First-principles data

[r2SCAN and PBEsol+U] CeMg2H7 (P41212): ionic contribution to the dielectric constant = 10.9, frequency of the highest polar LO mode = 1333 cm^-1